Computed values

compound & case & theory & remark & result \\
\hline
gallium vacancy near the heterointerface of pseudomorphic Al₀.₅Ga₀.₅N grown on GaN(0001) & 4.1 Å into the Al0.5Ga0.5N from interface 1, the Ga face, (0001), of GaN against Al0.5Ga0.5N, at a site bonded to 4 N & HISS & one site in one model; the defect moves or rebonds away from this site; not converged with the cell's size; the same calculation in HSE06 missed its lab check & effective correlation energy U (charge +3) 0.87 eV \\
near-interface W vacancy in the amorphous Al₂O₃/monolayer WSe₂ stack & 3.2 Å into the monolayer WSe2 from interface 2, at a site bonded to 6 Se & r2SCAN+rVV10 & one site in one model; the carrier is trapped on other atoms nearby; the same calculation in HSE06 missed its lab check & effective correlation energy U (charge 0) 0.63 eV; effective correlation energy U (charge -1) 0.52 eV \\
vacancy on the C site near the Al₂O₃-on-4H-SiC(0001) interface & 1.4 Å into the 4H-SiC from interface 1, the Si face, (0001), of 4H-SiC against Al2O3, at a site bonded to 4 Si & TASK & one site in one model; the same calculation in HSE06 missed its lab check & effective correlation energy U (charge -1) -0.49 eV \\
As-vacancy defect near the interface between Al₂O₃ and In₀.₅Ga₀.₅As(110) & 3.1 Å into the In0.5Ga0.5As from interface 1, the upper (110) face of In0.5Ga0.5As against Al2O3, at a site bonded to 2 Ga + 2 In & DFT-HSE06 & one site in one model; not converged with the cell's size; this method missed its lab check & effective correlation energy U (charge +2) -0.33 eV \\